HSE06 hybrid DFT gives the Zr_i defect in diamond cubic Si (charge +1, spin 3/2, about Td symmetry, nucleus: Si with 4 Si at 2.34 to 2.36 Å, 4.54 Å from the atom with the most spin, mean of 12 alike) (remark: the isotropic part lacks core polarization) a principal ²⁹Si hyperfine value (smallest in size) of -3.92 MHz, a principal ²⁹Si hyperfine value (middle in size) of -3.98 MHz and a principal ²⁹Si hyperfine value (largest in size) of -4.25 MHz.